DFT results

Task: estimate the phonons alone in r²SCAN, at 300 K result for Nd5ThSb6 in C2/m.
Answer: electronic mean free path ℓ at room temperature calculated with r²SCAN 17.0 nm

Q: What does phonons alone in r²SCAN, at 300 K give for Mg2Cu3Zn in P6_3/mmc?
A: The electronic mean free path ℓ at room temperature calculated with r²SCAN is 14.3 nm.

Task: estimate the phonons alone in r²SCAN, at 300 K result for LuZnSn in P6_3/mmc.
Answer: electronic mean free path ℓ at room temperature calculated with r²SCAN 20.2 nm

Q: What does phonons alone in r²SCAN, at 300 K give for YNi2Ga5 in Immm?
A: The electronic mean free path ℓ at room temperature calculated with r²SCAN is 10.5 nm.